Task: estimate the harmonic transition-state theory on rev-vdW-DF2 result for the Langmuir–Hinshelwood step cyclo[C(C)CCHCHCHCH](a) + O(a) → cyclo[C(C)CCCHCHCH](a) + OH(a) over Ru(10-15) (remark: this method missed its lab check on barriers).
Answer: log10 of the forward rate constant in s⁻¹ (200 °C, per site at unit coverages) -4.3, log10 of the forward rate constant in s⁻¹ (300 °C, per site at unit coverages) -1.2, log10 of the forward rate constant in s⁻¹ (400 °C, per site at unit coverages) 0.9 and log10 of the backward rate constant in s⁻¹ (300 °C, per site at unit coverages) 4.7

Task: estimate the harmonic transition-state theory on r²SCAN+rVV10//rev-vdW-DF2 result for SiBr$_2$CH$_3$* → SiBrCH$_3$* + Br* on Mo(110) (remark: the same calculation in rev-vdW-DF2 missed its lab check on barriers; a reactant or product has no intact minimum; further bonds break past the saddle).
Answer: log10 of the forward rate constant in s⁻¹ (200 °C) 10.9, log10 of the forward rate constant in s⁻¹ (300 °C) 11.2 and log10 of the forward rate constant in s⁻¹ (400 °C) 11.3